{"compound": "BaLu2Te4", "space_group": "Pnma", "method": "r2SCAN", "r2SCAN high-frequency relative permittivity": 7.55}
{"compound": "ferroelectric LiTaO3", "space_group": "R3c", "measured": "thermal conductivity = 4.04 W/(m K) (single crystal, manufacturer's value), thermal conductivity = 4.4 W/(m K) (298 K)", "method": "r2SCAN", "lattice contribution to the thermal conductivity along a at room temperature (Boltzmann transport, r2SCAN functional) [W/mK]": 5.95, "κ_L along b at room temperature (r2SCAN, phonon BTE) [W/mK]": 5.95, "c-axis phonon thermal conductivity κ_ph at room temperature (Boltzmann transport equation, r²SCAN meta-GGA) [W/mK]": 8.29, "phonon mean-free-path at a normalised accumulated thermal conductivity of 0.5 at room temperature (Peierls–Boltzmann equation, r²SCAN) [nm]": 20.1, "average LTC at room temperature excluding isotope scattering, from r2SCAN Boltzmann transport calculations [W/mK]": 6.75, "Γ_4ph/Γ_total of heat-carrying phonons at room temperature (r2SCAN, BTE) [%]": 7.0}
{"compound": "Ti2GeC MAX phase", "space_group": "P63/mmc", "method": "r²SCAN, intrinsic part, bands filled at 300 K", "spin-Hall conductivity (SHC) at the r²SCAN level [ħ/e S/cm]": -102}
{"compound": "Lu₆PtBi₂ (10-10)", "space_group": "P-62m", "method": "r2SCAN", "E_vac − E_F [eV]": 3.30}